## single Cu adatom on Cu(100) with a 3:1 Cu:Cr mixed surface layer
r2SCAN+rVV10 results
remark: this method missed its lab check on metal adatoms; the added element's arrangement is assumed
Ead, free-atom reference (negative for exothermic adsorption): -3.427 eV

## gaseous RuO3(OSiH3)(OH)
ωB97X-D3(BJ) results
remark: a species has a lower, rearranged form
molecular dipole moment: 1.53 D

## Sb_4 on TiN(111) whose next N layer is fully replaced by NH, without surface reaction
GGA-PBEsol results
remark: the same calculation in r2SCAN+rVV10 missed its lab check; an idealized termination
energy of the heaped or upright form less the flat-lying form: -1.33 eV

## amorphous InGaO_x (In/Ga = 3/1), O atom (bonded to 4 In at 2.09 to 2.25 Å), no defects, quench #2
r2SCAN with semicore states results
remark: such values missed their lab check; a learned potential made the glass
C_Q(¹⁷O): -2.59 MHz